DFT results

Formula; Space group; Method; Total magnetic moment per atom [μB per atom]
NiTi3Si8; Amm2; DFT (r2SCAN); 0.00
AcCl2F; C2/m; optB86b-vdW; 0.00
Li4BO2I3; C2; DFT-PBE; 0.00
P3N3Br8Cl2; Cm; r2SCAN+D4; 0.00